{"formula": "SrGaAl2As", "sg": "P3m1", "xc": "SevenNet-l3i5 (machine-learned potential)", "bulk modulus B [GPa]": 49}
{"formula": "NbSe2Br2", "sg": "P-1", "case": "sheet, 2 monolayers", "xc": "PBEsol", "CBM effective mass [mₑ]": 1.71}
{"formula": "Ni3In (111)", "sg": "Pm-3m", "case": "8.6 Å thin film", "xc": "PET-OMat-S (machine-learned potential)", "surface energy σ [J m⁻²]": 1.3}
{"formula": "La7RuPdTe2", "sg": "Cm", "case": "neutral Ru-on-La antisite (site 1 of 7), 33-atom simulation cell", "xc": "LDA", "mean outward NN displacement Δr around the defect [Å]": -0.391, "max. displacement of host atoms [Å]": 0.794}